crystal, system, functional, remark, result
β-Si3N4(0001) surface with 6.0 NH2/nm² and 6.0 NH/nm², "reaction Al-N-H* + Ti(NMe2)4 → Al-N-Ti(NMe2)3* + HNMe2 (next cycle's ligand exchange; following N-H* + AlMe3 → N-AlMe2* + CH4 and then N-AlMe2* + NH3 → N-AlMe(NH2)* + CH4 and then N-AlMe(NH2)* + NH3 → N-Al(NH2)2* + CH4; the grafted Al is bonded to one N and two NH2 of the surface), in-plane supercell area of 1.50 nm²", r2SCAN+rVV10, this method missed its lab check on barriers, "activation barrier (from the adsorbed state) 0.66 eV; transition-state energy (relative to the separated reactants) -0.23 eV; reverse barrier (from the adsorbed products) 0.56 eV; overall barrier (largest rise from any state to a later one, desorption included) 0.66 eV"
gas-phase proton-transfer reaction GaF3 + PH3 → Ga(PH2)F2 + HF, -, CCSD(T)//ωB97X-D3(BJ), "the same calculation in ωB97M-V missed its lab check on activation energies; its basis overbinds saddles with such heavy atoms, so the barrier is probably too low", "activation enthalpy at 298 K (from separated reactants, singlet path) 41.4 kJ/mol"
outward boron transport at the (100)-oriented molybdenum surface, "B areal density 1.3 nm⁻², from the energetically preferred site 2.15–4.3 Å below the surface to that in the top 2.15 Å", r2SCAN+rVV10 on rescaled rev-vdW-DF2 geometries, "not checked against measurements; not the effective barrier, as the route passes a lower minimum that would trap the atom", energy of the saddle point relative to the starting site (without zero-point energy) 1.61 eV
gaseous PCl2(SH), name: dichloro(sulfanyl)phosphine, binary-encounter-Bethe (BEB) theory on G0W0 levels//ωB97X-D3(BJ), not checked against measurements, "electron-impact ionization rate coefficient (Maxwellian electrons, kT = 2 eV) 3.8e-16 m³/s; electron-impact ionization rate coefficient (Maxwellian electrons, kT = 3 eV) 3.2e-15 m³/s; electron-impact ionization rate coefficient (Maxwellian electrons, kT = 5 eV) 2.1e-14 m³/s; electron-impact ionization rate coefficient (Maxwellian electrons, kT = 10 eV) 1.1e-13 m³/s"